Calculations on the C(110) (diamond structure)–Cu3Au(111) interface with r²SCAN+rVV10 (remark: this method failed its lab check) yield a Young–Dupré contact angle of 45 deg.
With r²SCAN+rVV10, we obtain for Au(001) on VSi2(0001) (C40 structure) a Young–Dupré contact angle of 35 deg.